DFT results

formula	symmetry	method	remark	m_e* [m₀]
CoF₂O₆S₂	P-3	HISS	-	6.71
Au₂Se₄SiSr	I222	SCAN+rVV10	-	0.26
MnO₆PbTe	P312	r²SCAN	not the ground state; doubtful	0.86
Se₄SiSn₂	Cm	HSE	-	0.50
BaZrSn2O7	C2	mBJ	-	0.62
AgGaMg₂Se₄	I-42m	MS2	-	0.17
Po₃SSr₄	Pm-3m	r²SCAN	-	0.36
BrInS₂Sn	P2₁/m	rev-vdW-DF2	-	0.47